Ru2LaSi2 (I4/mmm), geometry optimized at the r²SCAN level
functional: r2SCAN+SOC + Boltzmann transport with a constant relaxation time
remark: the same calculation in r2SCAN missed its lab check on Hall coefficients for a constant mean free path; so anisotropic that a polycrystal's value can lie far from the mean
ordinary weak-field Hall coefficient at 295 K (negative if electron-like) (field along a): 3.91 ×10⁻¹⁰ m³/C
ordinary weak-field Hall coefficient at 295 K (negative if electron-like) (field along c): 5.59 ×10⁻¹⁰ m³/C
ordinary weak-field Hall coefficient at 295 K (negative if electron-like) (averaged over directions): 4.47 ×10⁻¹⁰ m³/C